{"formula": "Ti4AlC2Se", "sg": "P-6m2, No. 187", "xc": "DFT (LDA)", "density of states N(E) averaged over approximately EF ± 0.2 eV [states/eV per atom]": 0.259}